First-principles data

We ran MVS on AlCuCoRu (P4mm) and found that its magnetic moment is 0.6 μB per atom.